Calculated properties

Q: What does r²SCAN give for Y5Co2Al2 (Pbam, #55)?
A: The quadrupole coupling size (Al) is 4.06 MHz and the highest NQR line (Al) is 1.18 MHz.

Task: estimate the r²SCAN result for Sc4Co3Pt (Pmmm).
Answer: plasma frequency 4.68 eV, rms Fermi velocity 6.32 ×10⁵ m/s, resistivity times mean free path 14.8 ×10⁻¹⁶ Ω m², lowest plasma frequency 4.30 eV, highest plasma frequency 5.16 eV and resistivity times mean free path along best axis 12.3 ×10⁻¹⁶ Ω m²

Q: What does r2SCAN+rVV10 give for WO(P2O7) (Pnma, #62)?
A: The density is 4.43 g/cm³.

Task: estimate the r2SCAN+U shifted to the HSE06 gap result for NbVO4 (P21/c, #14).
Answer: refractive index at 589 nm (at 40° from c) 2.56, refractive index at 589 nm (along b) 2.62 and refractive index at 589 nm (at 40° from a) 2.70